Simulation summary

Formula & Space group & Case & Functional & Remark & ⟨d$_{NN}$⟩ [Å] & Height difference between the highest and lowest nuclei in the film [Å] & Separation of the closest pair of atoms [Å] \\
\hline
PtNi$_3$ & No. 139 & (100) surface plane, film 9.0 angstroms in thickness & r2SCAN & - & 2.503 & 7.233 & 2.464 \\
YScN2 & I41/amd & (110) surface, 9.9 Å film & HSE06 & - & 2.165 & 8.301 & 2.084 \\
BaYNO & No. 29 & (100) surface plane, film 10.7 angstroms in thickness & HSE06 & - & 2.274 & 8.430 & 2.110 \\
Ca3La4 & I4/mmm & (101) surface, 11.1 Å film & r2SCAN & - & 3.611 & 10.24 & 3.440 \\
Co$_3$PdNi & No. 160 & (11-20) surface plane, film 5.1 angstroms in thickness & PBEsol & - & 2.366 & 4.196 & 2.309 \\
Pt$_3$Ni$_2$Al & No. 65 & (010) surface plane, film 5.8 angstroms in thickness & PBEsol & - & 2.567 & 3.913 & 2.547 \\
RhCoP & No. 129 & (100) surface plane, film 19.2 angstroms in thickness & r2SCAN & - & 2.215 & 17.56 & 2.168 \\
Y2SnN & R-3m & (11-20) surface, 3.5 Å film & r2SCAN & - & 2.433 & 1.842 & 2.219 \\
Sc2HfIn3 & P4/mmm & (110) surface, 4.5 Å film & r2SCAN & - & 3.068 & 2.393 & 3.014 \\
Cu8P & I4/mmm & (100) surface, 15.1 Å film & r2SCAN & - & 2.452 & 13.75 & 2.291 \\
YIr4Ge6 & I-42m & (001) surface, 8.9 Å film & r2SCAN & - & 2.487 & 8.339 & 2.395 \\
tetragonal UFe2Si2 (100) & I4/mmm & slab thickness = 7.8 Å & PBEsol & doubtful & 2.356 & 6.209 & 2.181 \\